{"formula": "wurtzite GaN doped with 8.33% La on the cation sites", "case": "(0001) layer, -1% biaxial strain, one quasi-random Ga44La4N48 structure, lowest polarization-inversion path found with no constraint on the path, 48 formula units", "xc": "r²SCAN+rVV10", "transition-state volume per cation [Å³]": 24.27, "saddle-point c/a ratio": 1.686, "theoretical bandgap (at the transition state) [eV]": 1.84}
{"formula": "clean Si(001)-(2×1) surface, εxx = εyy = −1.5%", "case": "reaction SiH2Cl2(g) → SiHCl2* + H* (dissociative adsorption) at the two atoms of one dimer (bare Si and bare Si), in-plane supercell area 2.29 nm²", "xc": "transition-state theory on rev-vdW-DF2//r²SCAN+rVV10", "remark": "r2SCAN+rVV10 missed its lab check on barriers", "log10 of the rate constant in s⁻¹ from the adsorbed state at 800 °C": 10.3, "log10 of the rate constant in s⁻¹ from the adsorbed state at 1000 °C": 10.5}
{"formula": "a single Ru adatom on Ru(0001) with Zr in a quarter of its top layer", "xc": "r²SCAN+rVV10", "remark": "the added element's arrangement is assumed", "dTS(ad–Ru), shortest, lowest-barrier hop [angstrom]": 2.28, "saddle-point height over the outermost atom of the clean surface, lowest-energy hopping path [angstrom]": 1.55, "net Bader charge at the saddle point of the lowest-energy hopping path [e]": -0.34, "adatom spin moment magnitude (Hirshfeld) at the lowest-barrier hopping saddle point [Bohr magnetons]": 1.44}
{"formula": "TiO2 in the rutile structure with Dy on 2 of the Ti sites and 1 O site left vacant in 12 formula units", "case": "stress-free P1 phase, most stable arrangement tested, ideal rutile frame with a ≤ b, single-domain state at fixed strain and 0 K", "xc": "PBEsol", "remark": "the same calculation in r2SCAN+rVV10 missed its lab check; the rutile cell is partly reconstructed; the rutile cell can't hold a distortion that may lower it; the cell is polar, so this may be a frozen ferroelectric's response; undoped rutile TiO2 comes out much too soft", "dielectric constant along c between fields of ±1 MV/cm": 58.7, "change in c-axis polarization on applying 1 MV/cm along c with the stiffer polarity [μC cm⁻²]": 4.28, "electrostatic energy density stored under a c-axis field of 1 MV/cm in the stiffer sense [J/cm³]": 2.08, "field-induced polarisation along c at 1 MV/cm, softer sense [μC cm⁻²]": 5.94, "Wst at 1 MV/cm (field along the softer of ±c) [J/cm³]": 3.28}
{"formula": "bare Cu(111) surface", "case": "F atom (bonded to N; one of 2 alike) of intact adsorbed NF2, at a coverage of 1.14/nm²", "xc": "PBEsol ΔSCF on r²SCAN+rVV10 geometries", "remark": "not checked against measurements", "F 1s binding energy shift relative to F bonded to H in gas-phase HF (work function of the adsorbate-free surface added) [eV]": -4.91}
{"formula": "a-InGaZnO4 (low density, 5.53 g/cc)", "case": "O atom (bonded to 1 In, 1 Ga and 1 Zn; 3.73 Å from the defect) at interstitial H (charge +1; as a hydroxyl; nearest metals Zn at 2.3 Å, Ga at 2.5 Å, In at 2.6 Å, Zn at 2.8 Å and In at 2.9 Å)", "xc": "LAK on r²SCAN geometries", "remark": "such values missed their lab check; a learned potential made the glass", "¹⁷O NMR quadrupolar coupling parameter C_Q [MHz]": 4.79}
{"formula": "gas-phase abstraction TiCpCl3 + CH3 → TiCpCl2 + CH3Cl", "xc": "PBE0-D3(BJ)//ωB97X-D3(BJ)", "remark": "the same calculation in ωB97M-V missed its lab check on activation energies", "H(TS) − H(separated reactants) at 298 K on the doublet (S = 1/2) surface [kJ mol⁻¹]": 27.4}
{"formula": "(-111) face of monoclinic-phase HfO2 hydroxylated to 2.3 terminal and 2.3 bridging OH nm⁻² with 2.3 coadsorbed H2O nm⁻²", "case": "C atom (in C2H3O2; bonded to 2 O and C) of reacted acetic acid (split into C2H3O2 (on Hf) and H (on O)), at a coverage of 0.76/nm²", "xc": "r²SCAN ΔSCF on r²SCAN+rVV10 geometries", "remark": "not checked against measurements; other products may be lower; less sure, as electrons probably drifted into a level that the hole pulls down", "C 1s binding energy minus that of C bonded to 2 O and C in gaseous AcOH [eV]": -1.72, "C 1s BE shift due to final-state effects (ref. C bound to 2 O and C in AcOH vapour) [eV]": -1.79}
{"formula": "oxygen vacancy close to the interface between amorphous Al2O3 and (-201) β-Ga2O3", "case": "a-Al2O3 side, 0.7 Å from interface 2, local coordination 2 Al + 2 Ga", "xc": "HSE06", "remark": "one site in one model; a lower structure may be missing; this method missed its lab check", "defect effective U parameter centered on charge state +1 [eV]": -0.16}
{"formula": "gas-phase ion-pair formation e⁻ + Si(nPr)(OMe)3 → Si(OMe)3⁻ + nPr⁺ (rearranged) + e⁻", "xc": "PBE0-D3(BJ)//ωB97X-D3(BJ)", "remark": "not checked against measurements", "thermodynamic threshold (T = 0 K) [eV]": 9.72}
{"formula": "gaseous Ag(hfac)(py)", "case": "hfac: hexafluoroacetylacetonato, py: pyridine", "xc": "PBE0-D3(BJ)", "min. d(Ag-O) (central atom–ligand) [angstrom]": 2.119, "maximum centre–ligand Ag–O bond distance [angstrom]": 2.426, "coordination bond length Ag-N, central atom to ligand [angstrom]": 2.142, "IAO net atomic charge on the central silver atom [e]": 0.66, "Q_Bader of the central Ag [e]": 0.64}
{"formula": "one Ga atom filling a single Al vacancy 4.2 Å beneath the Al/Ru-terminated (110) facet of RuAl", "xc": "rev-vdW-DF2", "remark": "this method missed its lab check on pure metals", "E_subst for Ga replacing Al, with μ(Ga) = E(GaH3, gas) − (3/2)E(H2, gas) and μ(Al) = E(solid Al) per atom [eV]": -0.79}
{"formula": "AlN(0001) with a mixed 3:1 NH2:NH3 termination covering all outermost Al atoms", "case": "etch step *Al + *NH2 + HF(g) + NH3(g) → *Al-F + NH3(g) + NH3(g) (HF turning NH2 into NH3, with NH3 as the proton's relay), A_cell = 1.00 nm²", "xc": "RPBE//r²SCAN+rVV10", "remark": "not checked against measurements; includes a rearrangement after desorption; the polar slab has an unscreened field", "energy change on desorption of both gaseous product molecules [eV]": -3.33}
{"formula": "amorphous Si3N4 with 4.3 NH2 and 4.3 NH per nm²", "case": "reaction Mo(CO)6 → MoC6O6(NH2)* (in which the surface's Si-N bond parts, with what it took from the surface in brackets) at a full inhibitor layer of hexafluoroacetylacetone (enol) (bound by Hhfac + NH2* → C5HO2F6* + NH3; 1.7 per nm²), 1.16 nm² cell", "xc": "r²SCAN+rVV10", "remark": "one patch of a glass that a learned potential made; the slab has a lower form", "QTAIM charge of the reacting Si atom at the transition state [e]": 3.14, "QTAIM charge of the reacting N atom at the transition state [e]": -1.30, "QTAIM charge of the reacting C atom at the transition state [e]": 0.92, "QTAIM charge of the reacting O atom at the transition state [e]": -1.29}
{"formula": "quartz (SiO2)", "sg": "P3221, trigonal", "case": "complex formed by a boron atom occupying a silicon lattice site and an interstitial hydrogen atom (B_Si–H_i), spin-polarized, total moment 1 μB at charge state -1 and 0 μB at charge state -2", "xc": "HSE06", "remark": "one charge is never the lowest (negative U); it has rearranged away from the named sites; the pair isn't bound at some charges; one vibration describes it poorly; such barriers missed their lab check, and real ones can be far lower", "ΔEb for electron capture, q = -1 (classical, from potential energy curves along the configuration coordinate) [eV]": 0.06, "Eb (Marcus), electron capture, q = -1 [eV]": 0.01, "Marcus-theory energy barrier to hole capture, initial charge -2 [eV]": 0.72}
{"formula": "titanium nitride (TiN)", "sg": "Fm-3m, cubic", "case": "(110)[1-10] shear loading, all other σij = 0", "xc": "r2SCAN", "minimum acoustic wave modulus ρv_min² (10.5% shear strain) [GPa]": 127.2}
{"formula": "pair of neutral Si and Os atoms in vacuum", "case": "lowest-energy state found, zero impact parameter, as a function of c.m. collision energy", "xc": "scalar-relativistic ωB97M-V", "remark": "not checked against measurements", "internuclear separation at closest approach for E = 1000 eV [angstrom]": 0.567, "internuclear separation at closest approach for E = 3000 eV [angstrom]": 0.3977}
{"formula": "Hf0.5Zr0.5O2 (polar orthorhombic, No. 29) doped with Sc and Ta on 6.25% and 6.25% of the cation sites respectively", "case": "σ = 0, Hf14Zr14Sc2Ta2O64 SQS (one configuration), lowest path found for P reversal of 32 f.u., no constraint on the path", "xc": "HSE06 on r²SCAN+rVV10 geometries", "theoretical bandgap (at the transition state) [eV]": 5.32}
{"formula": "Y(SiH3)Cl2 → YCl2 + SiH3 (gas phase)", "xc": "B2GP-PLYP-D3(BJ)//ωB97X-D3(BJ)", "remark": "not checked against measurements", "BDE(0 K) [eV]": 2.38}
{"formula": "antiparallel CdBr2/InSe heterobilayer with AbbA AcB stacking (CdBr2 on top)", "case": "registry given bottom first, anions in caps, strained to a shared lattice constant a", "xc": "optB86b-vdW", "remark": "not checked against measurements", "out-of-plane potential difference (top minus bottom, in vacuum) [mV]": 26.1}
{"formula": "Br-covered Mo(110) at a coverage of 7.2 Br atoms/nm², starting from the clean surface", "case": "reaction 1/2 Br2(g) → Br(surface), 0.84 nm² slab cell", "xc": "rev-vdW-DF2//r²SCAN+rVV10", "remark": "r2SCAN+rVV10 missed its lab check", "coverage-averaged reaction energy, 0 → this coverage [eV]": -2.63, "incremental reaction energy, averaged from 4.8 per nm² up to this coverage [eV]": -2.24}
{"formula": "adsorbed Al cluster of size n = 2 on Al(111)", "case": "most stable flat-lying geometry", "xc": "r²SCAN+rVV10", "minimum Al-Al interatomic distance in the cluster [angstrom]": 2.64, "nearest-neighbor distance to a surface Al atom [angstrom]": 2.62, "net spin magnetization of the cluster by Hirshfeld partitioning [Bohr magnetons]": 0.0, "E_adh (vs. isolated cluster at its as-adsorbed geometry, positive if bound) [eV]": 4.51}
{"formula": "pair of neutral O and Rh atoms in vacuum", "case": "lowest-energy state found, zero impact parameter, as a function of c.m. collision energy", "xc": "scalar-relativistic CCSD(T)", "remark": "not checked against measurements", "internuclear separation at closest approach for E = 1000 eV [angstrom]": 0.4464}
{"formula": "N2 as a molecular interstitial in an amorphous oxide with cation composition In:Zn = 1:2", "case": "site beside a cavity, molecular N2 when q = 0, no metal–N bond at either end, n-type limit with EF at the CBM, vs. N2 gas", "xc": "HSE06 (relaxed in HSE06)", "remark": "a learned potential made the glass; not checked against measurements; without dispersion; one site in one model", "E_form, charge state 0 [eV]": 1.62}
{"formula": "reactant complex of the gas-phase abstraction Ru(chd)(CO)3 + CH3 → Ru(cyclo[CH2CHCHCHCHCH])(CO)3 + CH4", "case": "doublet; chd: 1,3-cyclohexadiene", "xc": "ωB97X-D3(BJ)", "S_rel (298 K, 1 bar, separated reactants as zero) [J/(mol K)]": -93.9, "Hirshfeld charge of the first reactant fragment [e]": -0.01, "integrated spin density on the atoms of reactant 1": 0.04}
{"formula": "polar orthorhombic (Pca21) ZrO2 with Ti on 6.25% of the cation sites", "case": "(001) film at -3% biaxial strain, one quasi-random Zr30Ti2O64 cell, uniform polarization reversal with the polar and spacer layers swapping roles", "xc": "LDA", "remark": "not checked against measurements", "polarisation switching barrier [meV per formula unit]": 40.9, "energy of the switched state referenced to the as-built state, dopants staying on the same sites [meV per formula unit]": 0.0, "spontaneous polarisation along c, taken as half the switched charge [μC cm⁻²]": 66.3}
{"formula": "thermal ALD of Ir on Ir(111) from Ir(Me-amd)(CO)2, then CH3CH2OH", "case": "doses: 10 Pa for 2 s then 100 Pa for 10 s, with 5 s purges, Me-amd: N,N'-dimethylacetamidinate", "xc": "a mean-field microkinetic model on optB88-vdW//rev-vdW-DF2 (worse than guessing on published processes)", "remark": "this model missed its lab check; the model has no sink for the precursor's carbon, so any that stays limits growth; unlimited, CVD-like growth from an endless supply of gas, with solid C favoured; not yet steady", "net per-cycle Ir growth at 200 °C [atoms/nm²]": 0.51}
{"formula": "surface reaction TiHCl3* + H* → TiCl3* + H2* on the Al-terminated Al3Ti(110) surface", "xc": "harmonic transition-state theory on rev-vdW-DF2", "remark": "this method missed its lab check on barriers; the saddle is only one stage's, and another may be higher; DFT didn't follow the whole path", "log₁₀(k1/s⁻¹), forward step, per site with θ = 1 for each adsorbed reactant, T = 200 °C": 3.9, "log₁₀(k1/s⁻¹), forward step, per site with θ = 1 for each adsorbed reactant, T = 300 °C": 5.6, "log₁₀(k1/s⁻¹), forward step, per site with θ = 1 for each adsorbed reactant, T = 400 °C": 6.8, "log10 of the reverse rate constant in s⁻¹ at 300 °C, per site at unit coverages": 6.9}
{"formula": "the gas-phase reaction TaEt5 + HF → TaEt4F + C2H6", "xc": "ωB97M-V//PBE0-D3(BJ)", "reaction enthalpy at 298 K [kJ mol⁻¹]": -217.2, "reaction free energy at 298 K and 1 bar [kJ mol⁻¹]": -228, "reaction free energy at 500 K and 1 bar [kJ mol⁻¹]": -233, "reaction free energy at 700 K and 1 bar [kJ mol⁻¹]": -236}
{"formula": "gas-phase reaction AlMe2(OSiH3) → AlMe2 + OSiH3", "xc": "CCSD(T)//PBE0-D3(BJ)", "remark": "not checked against measurements", "bond dissociation energy at 298 K (as an enthalpy) [kJ mol⁻¹]": 580.7}
{"formula": "non-crystalline In–Ga–Zn oxide with [In]:[Ga]:[Zn] = 3:1:2", "case": "O atom (bonded to 3 In; 2.01 Å from the defect) at interstitial H (charge -1; as a hydroxyl; nearest metals In at 2.6 Å, In at 2.7 Å, In at 3.0 Å, In at 3.0 Å and In at 3.1 Å)", "xc": "HSE06 on r²SCAN geometries", "remark": "such values missed their lab check; a learned potential made the glass; the structure isn't a minimum in HSE06; it may ionize in a larger cell; metals trap two of the electrons, and in HSE06 such forms are almost never as stable as charge +1; includes a lasting rearrangement of the glass", "¹⁷O NMR quadrupolar coupling parameter C_Q [MHz]": 2.83}
{"formula": "Ta3Sn intermetallic", "sg": "Pm-3n, cubic", "xc": "r²SCAN + Boltzmann transport with electron-phonon scattering", "remark": "this method missed its lab check on Hall coefficients for a constant mean free path; the mean free path is too short for Boltzmann transport to be reliable", "weak-field ordinary Hall coefficient at 295 K [×10⁻¹⁰ m³/C]": 4.79, "295 K carrier Hall mobility (phonon scattering only) [cm²/(V s)]": 2.4}